First-principles data

orthorhombic Ga6AlAsSb6 (#44), uniaxial strain ε = +1% along [100]
functional: PET-OMAD-S (machine-learned potential)
remark: without LO-TO splitting
top optical phonon: 316 cm-1